Simulation summary

| compound | experiment | functional | remark | result |
|---|---|---|---|---|
| Fm-3m TaC(100) on R-3m CaCN2(01-12) | - | r²SCAN+rVV10 with HSE06 band edges | this method failed a lab check: a barrier's change between two metals on one substrate | electron barrier 2.21 eV; hole barrier 2.65 eV |
| orthorhombic FeAl6(001)/orthorhombic LaOS(111) interface | - | r²SCAN+rVV10 with HSE06 band edges | this method failed a lab check: a barrier's change between two metals on one substrate | electron barrier 0.79 eV; hole barrier 1.72 eV |
| 1L-WS2/TaN0.65O1.52 interface | - | r²SCAN with hybrid band edges | a learned potential made the glass; this method failed its lab check | electron barrier 0.352 eV; hole barrier 1.37 eV |
| P-6m2 NbN(10-10) on I-42d CuAlTe2(110) | - | r²SCAN+rVV10 with HSE06 band edges | this method failed a lab check: a barrier's change between two metals on one substrate | electron barrier 1.66 eV; hole barrier 0.45 eV |
| cubic Ba3SnO(111)/InSe(0001) (P6_3/mmc) interface | - | r²SCAN+rVV10 with HSE06 band edges | this method failed a lab check: a barrier's change between two metals on one substrate | electron barrier 0.18 eV; hole barrier 0.94 eV |
| Nb on ZnSe(110) | - | r²SCAN with HSE06 band edges | this method failed a lab check: a barrier's change between two contacts on one III–V crystal; this method failed a lab check: a barrier's change between two nitrides or other such compounds on Si or Ge | electron barrier 0.70 eV; hole barrier 1.59 eV |
| Sr-terminated SrZrO3(101) with a Ni(111) overlayer | - | r²SCAN+rVV10 with HSE06 band edges | - | electron barrier 2.05 eV |
| monolayer PdSe2 on CuZn(110) | - | r²SCAN+rVV10 with HSE06 band edges | the sheet didn't stay whole; this method failed a lab check: a barrier's change between two contacts, against spectra | electron barrier 1.189 eV; hole barrier 1.056 eV |
| SnO2(100) with an Y(0001) overlayer | - | r²SCAN+rVV10 with HSE06 band edges | the interface didn't stay intact | electron barrier -0.80 eV |
| MoSi2/3C-SiC(110) | MoSi2 on SiC (6H): Schottky barrier for electrons = 1 eV ((0001) face, n-type, Si-face, as-deposited sputtered contact) | r²SCAN with HSE06 band edges | this method failed its lab check | electron barrier 0.62 eV; hole barrier 1.60 eV |
| TiRe/AlGaSb2(001) | - | r²SCAN with HSE06 band edges | this method failed its lab check | electron barrier 0.58 eV; hole barrier 0.27 eV |
| Pd(001) on YOF(0001) (rhombohedral oxyfluoride structure) | - | r²SCAN+rVV10 with HSE06 band edges | - | electron barrier 3.59 eV |